Calculations on perovskite BaTiO3 with 1 Al for Ti and 1 interstitial H in 8 formula units (lowest arrangement found, stress-free, space group P1, pseudocubic axes a ≤ b ≤ c, single domain at 0 K and fixed strain) with PBEsol (remark: the same calculation in r2SCAN+rVV10 missed its lab check; the cell is polar, so this may be a frozen ferroelectric's response) yield an effective k value along a over ±1 MV/cm of 133, a field-induced polarization along a at 1 MV/cm (stiffer sense) of 11.21 μC/cm², an energy stored per unit volume at 1 MV/cm along a, in the less easily polarised sense of 5.03 J/cm³, an induced polarization P_ind (1 MV/cm, E ∥ a, softer sense) of 12.13 μC/cm² and an a-axis stored energy density U at 1 MV/cm for the softer polarity of 4.19 J/cm³.